Computed values

We ran optB88-vdW on Ga₂InP₂Sb(010) (Imm2) (4.1 Å thick layer) (remark: doubtful: it includes the strain energy of another functional's geometry) and found that its surface energy σ is 0.57 J/m².